Calculations on a neutral vacancy on the Hf sublattice (VHf) (13-fold site) in hexagonal Hf₆MnSn₂ (space group No. 189) (27-atom cell, μ_i = μ_i(pure element)) with OFR2 (remark: doubtful: it includes the strain energy of another functional's geometry) yield an E_f of 2.26 eV.